We ran r2SCAN+U on In2 O6 Sc1 V1 in #146 and found that its C15 is 15.9 GPa.
When Au2 Ca1 Si2 in #139 is calculated with r²SCAN, the C11 is 170 GPa, the C12 is 48.8 GPa, the C13 is 82.0 GPa, the C33 is 182 GPa, the C44 is 47.3 GPa and the C66 is 20.5 GPa.
When Hf1 Ni1 P1 in #62 is calculated with r²SCAN, the C44 is 132 GPa, the C55 is 94.6 GPa and the C66 is 90.6 GPa.
When Rh1 Sc2 Sn1 in #123 is calculated with r²SCAN, the C11 is 158 GPa, the C12 is 51.2 GPa, the C13 is 81.2 GPa, the C33 is 136 GPa, the C44 is 34.6 GPa and the C66 is 27.0 GPa.
When Mg11 Ni1 Sr1 in #12 is calculated with r²SCAN, the C46 is 1.5 GPa.
When Co1 Ga3 Tb8 in #186 is calculated with r²SCAN, the C11 is 96.4 GPa, the C12 is 49.2 GPa, the C13 is 40.5 GPa, the C33 is 69.2 GPa and the C44 is 43.5 GPa.
We ran r2SCAN+rVV10 on B1 Ba1 Se3 in #14 and found that its C11 is 51.7 GPa, its C12 is 20.4 GPa, its C13 is 31.6 GPa, its C22 is 40.1 GPa, its C23 is 18.8 GPa and its C33 is 36.4 GPa.
We ran r2SCAN+rVV10 on CrSnS3 in R-3 and found that its C11 is 125 GPa, its C12 is 42.5 GPa, its C13 is 23.6 GPa, its C33 is 13.1 GPa, its C44 is 15.3 GPa and its C14 is 0.0 GPa.
We ran r²SCAN on Pd4 Y3 Zn4 in #71 and found that its C44 is 19.2 GPa, its C55 is 5.7 GPa and its C66 is 53.4 GPa.
We ran r²SCAN on FeCoP2 in Pmn21 and found that its C11 is 363 GPa, its C12 is 106 GPa, its C13 is 142 GPa, its C22 is 466 GPa, its C23 is 116 GPa and its C33 is 400 GPa.
When Cu1 Si4 Ti4 in #12 is calculated with r²SCAN, the C11 is 335 GPa, the C12 is 90.9 GPa, the C13 is 62.5 GPa, the C22 is 243 GPa, the C23 is 112 GPa and the C33 is 298 GPa.
When simple cubic Bi in #221 is calculated with r2SCAN+rVV10, the C11 is 135 GPa, the C12 is 13.6 GPa and the C44 is 7.8 GPa.
When C$_{12}$H$_{13}$N$_{3}$O$_{4}$ in #9 is calculated with r2SCAN+rVV10, the C46 is -1.3 GPa.
When Pt1 Sc2 Se1 in #63 is calculated with r²SCAN, the C44 is 52.4 GPa, the C55 is 71.4 GPa and the C66 is 28.2 GPa.
We ran r²SCAN on Sc3Pt4Al7 in C2/m and found that its C46 is 0.9 GPa.
When In3 Mg4 Pt2 in #12 is calculated with r²SCAN, the C44 is 54.5 GPa, the C55 is 20.4 GPa, the C66 is 39.1 GPa, the C15 is -8.4 GPa, the C25 is 1.0 GPa and the C35 is -14.0 GPa.